Calculated properties

We ran HSE on the neutral Se vacancy (next to 1 Al and 2 In) in AlIn4AgSe8 in P-42m (periodic cell with 28 atoms) and found that its theoretical width of the largest electronic gap close to EF is 1.280 eV and its theoretical highest occupied to lowest unoccupied eigenvalue gap is 1.280 eV. When a Se dopant on a S site (site 2 of 4) in Zn3Mg3S4Te2 in P3m1 (1 out of 12) is calculated with HSE, the theoretical width of the largest electronic gap close to EF is 1.169 eV and the theoretical highest occupied to lowest unoccupied eigenvalue gap is 1.169 eV. We ran HSE on Sn substituting for Cr in K2NaCrF6 in Fm-3m (1 in 4) and found that its theoretical width of the largest electronic gap close to EF is 3.128 eV, its theoretical highest occupied to lowest unoccupied eigenvalue gap is 1.464 eV, its total spin moment per cell is 10 μ_B and its highest spin moment of any atom is 2.581 μ_B. When S substituting for Br (site 2 of 5) in CsHf2Br9 in P2/c (1 in 36) is calculated with GGA-PBEsol (remark: doubtful), the theoretical width of the largest electronic gap close to EF is 1.966 eV.